First-principles data

When the reaction HfCl4 → HfCl3* + Cl* at a full inhibitor layer of FC6H4NH2 (bound by FC6H4NH2 + OH* → C6H5NF* + H2O; 3.3 per nm²), less one molecule per cell, on amorphous HfO₂ surface bearing 6.7 OH groups per nm² (1.19 nm² of surface per supercell) is calculated with rev-vdW-DF2//r²SCAN+rVV10 (remark: not checked against measurements; one patch of a glass that a learned potential made), the transition-state energy (relative to the separated reactants) is -1.16 eV, the activation barrier (from the adsorbed state) is 1.18 eV, the shift of the transition-state energy by the inhibitor (inhibited less uninhibited surface, each at its best site) is 0.61 eV and the reaction energy (from the separated reactants to the adsorbed products) is -1.41 eV. We ran rev-vdW-DF2//r²SCAN+rVV10 on the reaction [C2H5S]* + Ru(tmm)(CO)3 → [C2H5S]Ru(tmm)(CO)2* + CO (Ru(tmm)(CO)3 = tricarbonyl(trimethylenemethane)ruthenium) at a full inhibitor layer of diethyl disulfide (bound by Et2S2 → 2 C2H5S*; 2.5 per nm²) on bare Ru(0001) slab (1.57 nm² of surface per supercell) (remark: not checked against measurements; from a constrained structure, not a true saddle) and found that its transition-state energy (relative to the separated reactants) is 3.02 eV and its activation barrier (from the adsorbed state) is 3.37 eV. We ran optB88-vdW//r²SCAN+rVV10 on the reaction Ru(tmm)(CO)3 → C7H5O3Ru* + H* (by C-H scission; Ru(tmm)(CO)3 = tricarbonyl(trimethylenemethane)ruthenium) at a full inhibitor layer of butanethiol (bound by BuSH → C4H9S* + ½ H2; 6.1 per nm²), less one molecule per cell, on bare W(110) slab (1.48 nm² of surface per supercell) (remark: not checked against measurements; the reference layer relaxed to a lower form) and found that its transition-state energy (relative to the separated reactants) is 1.32 eV, its activation barrier (from the adsorbed state) is 2.06 eV, its shift of the transition-state energy by the inhibitor (inhibited less uninhibited surface, each at its best site) is 5.91 eV and its reaction energy (from the separated reactants to the adsorbed products) is 0.19 eV.